First-principles data

1. ThGe₂ (thorium digermanide) in #65, (041) surface plane: r2SCAN specific surface energy 1.12 J m-2
2. (021)-oriented Si₄V₅ surface in #62: r2SCAN specific surface energy 2.08 J m-2
3. Mg₃Bi₂ (magnesium bismuthide) in #206, (110) surface plane: r2SCAN specific surface energy 0.44 J m-2
4. (201)-oriented B20 manganese monosilicide surface in #198: r2SCAN specific surface energy 1.85 J m-2
5. (311̄)-oriented Lu₅Te₇ surface in #12: r2SCAN specific surface energy 0.43 J m-2
6. Hg2CdSe2S in Cmc21, (100) surface: r2SCAN specific surface energy 0.16 J m-2
7. DyP in Fm-3m, (100) surface: PBEsol specific surface energy 0.87 J m-2
8. (210)-oriented antiperovskite AlCY₃ surface: r2SCAN+rVV10 specific surface energy 1.65 J m-2
9. (011)-oriented post-perovskite CaO₃Pt surface: r2SCAN specific surface energy 1.58 J m-2
10. MgZnSe2 in Pmn21, (100) surface: r2SCAN+rVV10 specific surface energy 0.58 J m-2
11. CdIn4Bi4S in R3m, (11-20) surface: r2SCAN+rVV10 specific surface energy 0.37 J m-2
12. (310)-oriented BiO₅PbV surface in #12: r2SCAN specific surface energy 0.43 J m-2
13. (103)-oriented Mn₉O₁₆Zn₃ surface in #115: r2SCAN specific surface energy 1.17 J m-2
14. ErPdSn in P-62m, (20-21) surface: r2SCAN specific surface energy 1.22 J m-2
15. PrAsO₄ (praseodymium arsenate) in #88, (114) surface plane: r2SCAN specific surface energy 1.10 J m-2
16. (100)-oriented O₄₈Rh₁₆TaW₇ surface in #69: r2SCAN specific surface energy 1.38 J m-2
17. (011̄2)-oriented Al₁₅Ba₂Ca₂ surface in #166: PBEsol specific surface energy 0.66 J m-2
18. α-WB in I41/amd, (105) surface: PBEsol specific surface energy 3.15 J m-2
19. (101̄4)-oriented Mg₂Ni₈PdPr surface in #166: r2SCAN specific surface energy 1.78 J m-2
20. (130)-oriented CrB-type nickel monoboride surface, spin-restricted: r2SCAN+rVV10 specific surface energy 2.34 J m-2
21. (010)-oriented Ag₂MgS₄Si surface in #7: r2SCAN specific surface energy 0.36 J m-2
22. YInO₃ (yttrium indium oxide) in #62, (110) surface plane: r2SCAN+rVV10 specific surface energy 1.74 J m-2
23. (100)-oriented Cu₃HfTe₄ surface in #215: r2SCAN specific surface energy 0.39 J m-2
24. (101̄5)-oriented Au₂Ce₃Sb₃ surface in #194: r2SCAN specific surface energy 0.85 J m-2
25. (101)-oriented HgMgTe₂ surface in #122: r2SCAN+rVV10 specific surface energy 0.44 J m-2
26. (210)-oriented A15 Nb₃Si surface: r2SCAN specific surface energy 2.23 J m-2
27. HgTa2O6 in Pbcn, (100) surface: r2SCAN+rVV10 specific surface energy 1.16 J m-2
28. (110)-oriented AsO₂Tl surface in #9: r2SCAN specific surface energy 0.15 J m-2
29. CaIn₂O₄ (calcium indate) in #227, (331) surface plane: r2SCAN (remark: may be polar) specific surface energy 1.44 J m-2
30. (101̄5)-oriented Al₄Ce₃Si₆ surface in #164: r2SCAN specific surface energy 0.90 J m-2
31. Ni3Si in I4/mmm, (114) surface, no spin: r2SCAN specific surface energy 2.23 J m-2
32. (110)-oriented Ge₄Hf₄ScTa surface in #83: r2SCAN specific surface energy 1.76 J m-2